Compound; Method; Remark; Hole barrier [eV]
crystalline Ta₃TiN₄/a-HfSiO₄ interface, with 4.5 O/nm² at the interface; r2SCAN with HSE06 band edges; "a learned potential made the glass; doubtful"; 3.456